At the r2SCAN level, the 197Au Mössbauer spectrum of Pd8Au2Ge [C2/m] shows a Mössbauer quadrupole splitting of gold of -0.18 mm/s, an electric field gradient V_zz at Au of -1.69 ×10²¹ V/m² and a η_Q(Au) of 0.18. According to r2SCAN, rocksalt NpAs has a net magnetic moment μ of 2.0 μ_B/atom. According to HSE06, antiperovskite Dy3AlC has an intrinsic S at T = 300 K (DOS scattering model) of 10 μV K⁻¹, an intrinsic S at T = 600 K (DOS scattering model) of 0 μV K⁻¹ and an intrinsic S at T = 900 K (DOS scattering model) of -15 μV K⁻¹. At the r2SCAN level, LaRhIrAl5 [Imm2] shows an electric field gradient V_zz at Ir of 1.74 ×10²¹ V/m², a η_Q(Ir) of 0.31, an abs(C_Q) for Ir of 34.3 MHz and a highest Ir NQR frequency of 17.4 MHz. According to r2SCAN, the 197Au Mössbauer spectrum of Au2MnAl [P4/mmm, No. 123] has a Mössbauer quadrupole splitting of gold of -1.09 mm/s, an electric field gradient V_zz at Au of -9.44 ×10²¹ V/m² and a η_Q(Au) of 0.74. According to r2SCAN with HSE06 band edges, a Ca interstitial in CaAgP [P-62m, No. 189] (in the growth that favours it most) (remark: further charges may be stable) has an E_form (E_F at midgap) of 4.31 eV. At the r2SCAN+rVV10 with HSE06 band edges level, Sn(110) (I41/amd) on a Bi2In4S9(001) (P21/m) substrate (remark: this method failed a lab check: a barrier's change between two metals on one substrate) shows a Schottky barrier to the conduction band of 0.54 eV. According to r2SCAN, CaNb4O11 [P6322, No. 182] has a Fröhlich coupling constant α for holes of 3.66, a h⁺ polaron binding energy of 313 meV and an effective mass of the hole polaron of 9.2 m_0. According to HSE06, As on C's site next to As on C's site in C [Fd-3m] (remark: As_C–As_C(-2) is lower with its parts further apart; As_C–As_C(-1) is lower with its parts further apart) has a metastable transition level ε(−2/−1) measured from the VBM of 4.03 eV and a metastable transition level ε(−2/−1) measured down from the CBM of 1.27 eV. According to r2SCAN + spin-orbit coupling, Sc8CoPt2 [C2/m, No. 12] has a magnetocrystalline anisotropy energy per unit volume of 0.16 MJ/m³ and a magneto-crystalline anisotropy energy E_MCA of 0.22 meV per magnetic atom. At the r2SCAN shifted to the HSE06 gap level, Cs2AgPdO4 [Amm2, No. 38] shows a direct absorption coefficient at 589 nm of 1.2 per μm and an ideal solar cell efficiency for a 0.5 μm thick absorber with direct absorption only of 21.5 %. According to G0W0 from r2SCAN, plus r2SCAN's shift by spin-orbit coupling, Cu2MgSiS4 [Pmn21] (on the r2SCAN structure) has a calculated bandgap energy of 3.2 eV. As measured, it has a band gap of 3.2 eV (orthorhombic). At the r2SCAN+rVV10 shifted to the HSE06 gap level, Ce2SnAt2 [R-3m, No. 166] shows a calculated excess of the optical onset over the energy gap of 0.07 eV and an ideal solar cell efficiency for a 0.5 μm thick absorber with direct absorption only of 14.4 %. At the r2SCAN with HSE06 band edges level, a Pd-for-Ga substitution in zincblende GaAs (in the growth that favours it most) shows a formation energy at the VBM for charge state -1 of 2.53 eV, a formation energy at the VBM for charge state -2 of 3.60 eV and a formation energy at the VBM for charge state -3 of 5.36 eV. According to r2SCAN+U, a random alloy of VFeO3 [R-3c] has a net spin moment m_s of 0.00 μ_B/atom. At the r2SCAN level, MgPd6Pt [P4/mmm, No. 123] shows an electric field gradient V_zz at Pt of 2.82 ×10²¹ V/m² and a η_Q(Pt) of 0.00. According to r2SCAN+rVV10, Ba4AsSe2 [Cmcm, No. 63] has a Ba 5p electron count per atom (filled states) of 6.0, a centroid of the occupied Ba 5p PDOS (E_VBM = 0) of -14.32 eV, an As 4s electron count per atom (filled states) of 1.8, a centroid of the occupied As 4s PDOS (E_VBM = 0) of -9.77 eV, an As 4p electron count per atom (filled states) of 4.9 and a centroid of the occupied As 4p PDOS (E_VBM = 0) of -1.80 eV. According to HSE06, C16H20Fe4MoN4O20 [I-42m, No. 121] has a calculated bandgap energy of 0.4 eV. According to r2SCAN+rVV10, AuSbSe [C2/c, No. 15] has an electric field gradient V_zz at Au of 26.8 ×10²¹ V/m², a η_Q(Au) of 0.47, an abs(C_Q) for Au of 355 MHz and a highest Au NQR frequency of 184 MHz. At the r2SCAN level, HgZrTeO6 [P-31c] shows an electric field gradient V_zz at Hg of 1.64 ×10²¹ V/m², a η_Q(Hg) of 0.00, an abs(C_Q) for Hg of 15.3 MHz and a highest Hg NQR frequency of 7.67 MHz. At the HSE06 + spin-orbit coupling level, In2Se5 [Cc, No. 9] shows an intrinsic σ/τ along the most conductive axis at 900 K of 8.3e-05 ×10¹⁸ per Ω m s, a σ/τ (no doping, second principal direction, T = 900 K) of 5e-05 ×10¹⁸ per Ω m s and an undoped electrical conductivity over relaxation time along the third principal axis at 900 K of 4e-05 ×10¹⁸ per Ω m s. According to r2SCAN, tugtupite (Na4BeAlSi4O12Cl) has a root-mean-square displacement of Na along one axis at 298 K of 0.122 angstrom, a root-mean-square displacement of Be along one axis at 298 K of 0.082 angstrom, a root-mean-square displacement of Al along one axis at 298 K of 0.075 angstrom, a root-mean-square displacement of Si along one axis at 298 K of 0.072 angstrom, a root-mean-square displacement of O along one axis at 298 K of 0.096 angstrom and a root-mean-square displacement of Cl along one axis at 298 K of 0.142 angstrom. At the r2SCAN level, the 197Au Mössbauer spectrum of BaMg4Ag2Au [R-3m, No. 166] shows a Mössbauer quadrupole splitting of gold of 0.83 mm/s, an electric field gradient V_zz at Au of 7.80 ×10²¹ V/m² and a η_Q(Au) of 0.00. According to HSE06 + spin-orbit coupling, hole carriers in Tl2PbMo2O8 [R-3m, No. 166] has a thermopower at 600 K for a doping level of 1e+18 cm⁻³ of 771 μV K⁻¹, a thermopower at 600 K for a doping level of 1e+19 cm⁻³ of 573 μV K⁻¹, a thermopower at 600 K for a doping level of 1e+20 cm⁻³ of 374 μV K⁻¹ and a thermopower at 600 K for a doping level of 1e+21 cm⁻³ of 176 μV K⁻¹. At the r2SCAN level, the 197Au Mössbauer spectrum of Zr2CuAuGa2 [P3m1, No. 156] shows a Mössbauer quadrupole splitting of gold of 0.40 mm/s, an electric field gradient V_zz at Au of 3.78 ×10²¹ V/m² and a η_Q(Au) of 0.00. At the r2SCAN with HSE06 band edges level, a Mg-for-Tm substitution in TmAcWO6 [P312, No. 149] (in the growth that favours it most) shows an E_form (E_F at midgap) of 0.28 eV. At the r2SCAN level, Li3RhH4 [Cmcm] (at 300 K) shows a heat-carrier mean free path (median) of 13 nm. At the r2SCAN level, TaMoIr2 [I4/mmm, No. 139] shows an electric field gradient V_zz at Ta of 0.20 ×10²¹ V/m², an abs(C_Q) for Ta of 15.5 MHz, a highest Ta NQR frequency of 3.32 MHz and an electric field gradient V_zz at Mo of 3.18 ×10²¹ V/m². According to r2SCAN+rVV10, Cs3AuO [P63/mmc] has an electric field gradient V_zz at Au of -2.75 ×10²¹ V/m² and a η_Q(Au) of 0.00. According to r2SCAN+rVV10, IO2F [P212121, No. 19] has a root-mean-square displacement of I along one axis at 298 K of 0.091 angstrom, a root-mean-square displacement of O along one axis at 298 K of 0.116 angstrom and a root-mean-square displacement of F along one axis at 298 K of 0.135 angstrom. At the HSE06 level, Ca on La's site next to interstitial H in rhombohedral LaAlO3 [R-3c] shows a pairing energy ((Ca_La–H_i) (q = +1) formed from Ca_La (q = 0) + H_i (q = +1), > 0 is attractive) of 0.37 eV, a pairing energy ((Ca_La–H_i) (q = 0) formed from Ca_La (q = -1) + H_i (q = +1), > 0 is attractive) of 0.46 eV and a pairing energy ((Ca_La–H_i) (q = -2) formed from Ca_La (q = -1) + H_i (q = -1), > 0 is attractive) of -0.08 eV. At the r2SCAN level, BaYAu [P4/nmm] shows an orbital-resolved DOS at E_F for Ba 5d (eV⁻¹ per Ba atom) of 1.16, an orbital-resolved DOS at E_F for Y 4d (eV⁻¹ per Y atom) of 1.26 and an orbital-resolved DOS at E_F for Au 5d (eV⁻¹ per Au atom) of 0.058.